First-principles data

PuNCl (R-3m); r²SCAN+rVV10; mean atoms-in-molecules (AIM) charge on Pu: 2.12 e; mean atoms-in-molecules (AIM) charge on N: -1.46 e; mean atoms-in-molecules (AIM) charge on Cl: -0.67 e
ordered W0.25Mo0.75Te0.5Se1.5 (P3m1); r²SCAN + spin-orbit coupling (remark: The undoped crystal's own electrons and holes change the coefficient by 10 μV/K or more up to 10¹⁸ per cm³ at 600 K and up to 10²⁰ at 900 K, and the second set's often at heavier doping and lower temperature too. Those values, of which some even have their sign reversed, hang on the gap, and on giving electrons and holes the same relaxation time. r2SCAN usually makes a gap too narrow. HSE06 gives these bands a gap of 0.83 eV); undoped c-axis Seebeck coefficient at 300 K: -1540 uV/K; undoped c-axis Seebeck coefficient at 600 K: -862 uV/K